DFT (r2SCAN) predicts that YAu2Al2 (#139) has a density of 9.069 g/cm³ and a mean distance to the nearest neighbour of 2.695 Å.